[r2SCAN meta-GGA] ilmenite-type MgGeO3 (space group R-3), at 300 K: cubic-to-harmonic force ratio in percent at classical thermal displacements = 12, % of heat-carrying phonon scattering from 4ph processes = 3, percentage of κ_lat carried by phonon coherences = 2
[r2SCAN meta-GGA] CeHf7O16 (space group P-1), for T = 300 K: cubic-to-harmonic force ratio in percent at classical thermal displacements = 12, % of heat-carrying phonon scattering from 4ph processes = 7
[r2SCAN+rVV10] PtSe2O5 (space group C2/c), for T = 300 K: cubic-to-harmonic force ratio in percent at classical thermal displacements = 15, % of heat-carrying phonon scattering from 4ph processes = 10, percentage of κ_lat carried by phonon coherences = 4
[r2SCAN meta-GGA] NaLa2OsO6 (space group P21/c), at 300 K: cubic-to-harmonic force ratio in percent at classical thermal displacements = 16, % of heat-carrying phonon scattering from 4ph processes = 6, percentage of κ_lat carried by phonon coherences = 9